Crystal & Symmetry & Method & DOS near EF (about ±0.2 eV) [states/eV per atom] \\
\hline
ZnY6Ag & P-6m2, No. 187 & PBE+SOC & 1.231 \\